First-principles data

Within r2SCAN+rVV10, Hf(NEt2)4 adsorbed on amorphous SiO2 with 2.1 OSiMe3 and 2.1 OH per nm² (coverage 0.69 per nm², intact) (remark: not checked against measurements; one small patch, and a learned potential made the glass; the surface is metastable, as it has a lower form) is found to have an adsorption energy (negative if bound) of -0.98 eV.